First-principles data

Formula; Space group; Case; Theory; N(E) within ~0.4 eV of EF [states/eV per atom]
YHfNi; P4/nmm, No. 129; neutral point defect Y_i, 24-atom cell; r²SCAN; 0.706